Calculated properties

B6 Nb3 Ti2 [Cmmm, No. 65] | DFT-r2SCAN | electric field gradient (EFG) Vzz at titanium nuclei: -1.05 ×10²¹ V/m² | asymmetry parameter η of the Ti EFG tensor: 0.73 | absolute value of eQV_zz/h at the titanium nucleus: 6.26 MHz | highest-frequency Ti NQR line: 1.27 MHz
CuSc6S4 [Cmcm] | DFT-r2SCAN | interband ε2 at 3 eV: 5.4 | interband ε2 at 5 eV: 5.5